First-principles data

[r2SCAN+rVV10] a single Pt adatom on Ru(0001) under 3% of biaxial tension (remark: this method missed its lab check on metal adatoms): atomic adsorption energy with respect to the isolated atom (negative means binding) = -5.857 eV
[r2SCAN+rVV10] Sn/Pt(111) (single adatom) (remark: this method missed its lab check on metal adatoms; the program warned about an electronic state): atomic adsorption energy with respect to the isolated atom (negative means binding) = -5.444 eV
[rev-vdW-DF2] a single Si adatom on bare RuO2(110) (remark: not checked against measurements): atomic adsorption energy with respect to the isolated atom (negative means binding) = -5.598 eV
[r2SCAN+rVV10] a single Cr adatom on bare InAs(110) (remark: this method missed its lab check on metal adatoms; the adatom is metastable, as it's lower once it enters or rearranges the surface; it lies within the top layers, so is no ordinary adatom): atomic adsorption energy with respect to the isolated atom (negative means binding) = -2.194 eV